With DFT-HSE06, we obtain for PtSTe (space group P21/m) (remark: doubtful: it includes the strain energy of another functional's geometry) an energy of formation of -0.40 eV per atom.
With DFT-HSE06, we obtain for monoclinic Ag2 Ge1 Hg1 Se1 Te3(010) surface (space group Cm) (4.4 Å film) an ionization potential of 6.03 eV.
With HISS, we obtain for Ca2Au6Sb (space group P-3m1) a density of states within about 0.2 eV of the Fermi level of 0.251 states/eV per atom.
Calculations on orthorhombic Cu1 La1 Zr1 (space group Cmcm) with vdW-DF yield a density of states within about 0.2 eV of the Fermi level of 1.015 states/eV per atom.
With PBEsol+DMFT, we obtain for orthorhombic Co5 Mn6 Pt1(001) surface (space group Immm) (6.1 Å film) a largest lasting moment of a d shell in the paramagnet of 3.774 μB and a largest instantaneous moment of a d shell of 3.884 μB.
With OFR2, we obtain for HfSiO4 (space group I41/amd) a hole mass (harmonic mean over directions) of 2.353 m_e.
Calculations on the (010) surface of Ga2AlB2As5 (space group Cm) (7.4 Å film) with TM (remark: doubtful: it includes the strain energy of another functional's geometry) yield a surface energy of 0.78 J/m².
With DFT-HSE06, we obtain for hexagonal Ba3 Mn1 N3(0001) surface (space group P6<sub>3</sub>/m) (13.6 Å film) (remark: doubtful: it includes the strain energy of another functional's geometry) a surface energy of 0.39 J/m².
Calculations on tetragonal Ag2 Mg1 S4 Ti1 (space group I-4) with DFT-r2SCAN yield a bulk modulus of 61 GPa.
Calculations on trigonal Ca1 F6 In1 V1 (space group P312) with DFT-r2SCAN yield a largest spin moment on one atom of 1.649 μB.
With SCAN, we obtain for Bi<sub>Zn</sub> in monoclinic K1 Li1 O2 Zn1 (space group C2/m) (1 in 6) a net spin moment of the cell of 1 μB and a largest spin moment on one atom of 0.417 μB.
Calculations on cubic Mn3 Si2 V3 (space group Pn-3m) with DFT-PBEsol (remark: doubtful) yield an energy of formation of -0.30 eV per atom.